Simulation summary

| crystal | symmetry | case | method | remark | result |
|---|---|---|---|---|---|
| TiNbC₂ (112̄0) | R3̄m, no. 166 | 6.2 Å thick film | rSCAN | doubtful: it includes the strain energy of another functional's geometry | surface energy per unit area 3.61 J m-2 |
| Nb₂AsP (010) | Imm2, no. 44 | 3.4 Å thick film | LDA | doubtful: it includes the strain energy of another functional's geometry | surface energy per unit area 2.27 J m-2 |
| Zr3TiO8 | I-42m | neutral Ti-on-Zr antisite (4-fold site), 24-atom cell | HSEsol | - | computed largest gap near EF 4.681 eV; computed highest occupied to lowest unoccupied eigenvalue gap 4.681 eV |
| AuCdSn₂ (101̄0) | P3̄m1, no. 164 | 7.8 Å thick film | PBEsol | - | vacuum work function 4.25 eV |